Bi$_2$O$_6$Te (space group Cmce, orthorhombic); DFT-r2SCAN; E$_f$ -1.25 eV/atom
ε-Ag$_3$Sn (space group Pmmn, orthorhombic), (100) slab, Ag$_3$Sn-terminated, with Ag$_3$Sn beneath; DFT-r2SCAN; outward relaxation of surface Ag atoms relative to the slab center 0.01 Å; outward relaxation of surface Sn atoms relative to the slab center 0.15 Å